AlB2-type manganese diboride (P6/mmm, No. 191), (10-11)-oriented surface by DFT (r2SCAN) → work function Φ 4.80 eV [experimental value: MnB2 (P6/mmm): work function 4.14 eV (thermionic constant term, thermionic emission)]
Mo2Co3Si (P63/mmc), (11-22) surface by DFT (r2SCAN) → work function Φ 4.38 eV
NbPdB (Pnma), (001) surface by DFT (r2SCAN) → work function Φ 4.18 eV
hexagonal Ir2MgBa3O9 (P6_3/mmc, No. 194), (10-10)-oriented surface by DFT (r2SCAN) → work function Φ 2.95 eV
BaLaTe4 (Pmma), (100) surface by DFT (r2SCAN) → work function Φ 4.35 eV
hexagonal GaCuMn (P6_3/mmc, No. 194), (11-20)-oriented surface by DFT (r2SCAN) → work function Φ 4.63 eV
rhombohedral Ni9Mg2La (R-3m, No. 166), (11-20)-oriented surface by DFT (r2SCAN) → work function Φ 3.76 eV
monoclinic ordered Ta0.5Nb2.5C2 (C2/m, No. 12), (11-1)-oriented surface by DFT (r2SCAN) → work function Φ 3.38 eV
1T-chromium diselenide, (0001)-oriented surface by r2SCAN+rVV10 → work function Φ 6.10 eV
orthorhombic Al4NiMg (Pmma, No. 51), (101)-oriented surface, no spin by DFT (r2SCAN) → work function Φ 4.20 eV
tetragonal InZn2Sc2 (P4/mbm, No. 127), (100)-oriented surface by DFT (r2SCAN) → work function Φ 3.58 eV
rhombohedral Pt2Te3 (R-3m, No. 166), (0001)-oriented surface by rev-vdW-DF2 → work function Φ 4.75 eV
orthorhombic Ti4N (Cmmm, No. 65), (201)-oriented surface by DFT (r2SCAN) → work function Φ 4.25 eV
cubic ZrGe (zirconium monogermanide) (P2_13, No. 198), (100)-oriented surface by DFT (r2SCAN) → work function Φ 4.37 eV
AgBi3 (Imm2), (010) surface by r2SCAN+rVV10 → work function Φ 4.08 eV
Mo3B2 (P4/mbm), (211) surface by DFT (r2SCAN) → work function Φ 4.42 eV
orthorhombic Ga3Zn2Tb2 (Cmcm, No. 63), (100)-oriented surface by DFT (r2SCAN) → work function Φ 3.73 eV
Pd5Pt5In2 (C2/m), (31-3) surface by DFT (r2SCAN) → work function Φ 5.14 eV
orthorhombic SnHf3N (Cmcm, No. 63), (130)-oriented surface by DFT-LDA → work function Φ 4.19 eV
ZrTi2Ge (P42/n), (001) surface by r2SCAN+rVV10 → work function Φ 3.85 eV
orthorhombic ZnNi8Si2 (Immm, No. 71), (010)-oriented surface, no spin by DFT (r2SCAN) → work function Φ 4.91 eV
monoclinic Sc6GeTe5 (C2/m, No. 12), (10-1)-oriented surface by DFT (r2SCAN) → work function Φ 3.44 eV
orthorhombic Ga9Ag2Ca3 (Pmmn, No. 59), (021)-oriented surface by DFT (r2SCAN) → work function Φ 3.80 eV